Computed values

r²SCAN gives alpha-quartz silica (space group P3₂21, trigonal) (-1% biaxial strain in the (0001) plane) a m_e* of 0.49 m₀. In experiments on SiO2 (amorphous), the electron mass is 0.5 m_e (film, tunnelling effective mass, thermally grown thin oxide, Fowler-Nordheim tunnelling).

PBEsol gives smithsonite (zinc carbonate) (space group R3̄c, rhombohedral) a m_e* of 0.67 m₀.

PBE gives Ca2PbZrO6 (space group Fm-3m) (remark: doubtful) a m_e* of 0.38 m₀.

r²SCAN predicts that Hg1 Mg2 S1 Te3 Zn1 (space group Pmm2, orthorhombic) (+0.5% biaxial strain in the (001) plane) has a m_e* of 0.15 m₀.

rev-vdW-DF2 predicts that B2 Ga1 N3 (space group C2/m, monoclinic) has a m_e* of 0.60 m₀.

r2SCAN+rVV10 predicts that cubic ruthenium tetroxide has a m_e* of 2.17 m₀.

PBEsol predicts that Ga₅AlP₆ (gallium aluminum phosphide) (space group C222, orthorhombic) (+2.4% biaxial strain in the (001) plane) has a m_e* of 0.31 m₀.

rVV10 predicts that B2 In1 N2 P1 (space group Amm2, orthorhombic) has a m_e* of 0.39 m₀.

rev-vdW-DF2 gives CuAlTi₂O₆ (copper aluminum titanium oxide) (space group R3, rhombohedral) (-0.75% biaxial strain in the (0001) plane) (remark: doubtful) a m_e* of 2.96 m₀.

optB88-vdW gives BaMnO₃ (barium manganite) (space group R3m, rhombohedral) (+3% biaxial strain in the (0001) plane) (remark: doubtful) a m_e* of 3.49 m₀.

MS2 gives ScInAlN₃ (scandium indium aluminum nitride) (space group P3m1, trigonal) a m_e* of 0.55 m₀.

WC gives ordered Sc₀.₅In₀.₅N (space group R3̄m, rhombohedral) a m_e* of 0.66 m₀.

revPBE gives In2GaAlO6 (space group R3) (+2% uniaxial strain along [0001], other dimensions held) a m_e* of 0.23 m₀.

SCAN gives Li2 O6 Sb1 Ta1 (space group R3, rhombohedral) a m_e* of 0.66 m₀.

r2SCAN+rVV10 predicts that WMo3Te8 (space group P-6m2) (+3% uniaxial strain along [1-100]) (remark: doubtful) has a m_e* of 0.84 m₀.

PBE gives Ge1 O8 Sn2 Zr1 (space group Pmm2, orthorhombic) a m_e* of 0.21 m₀.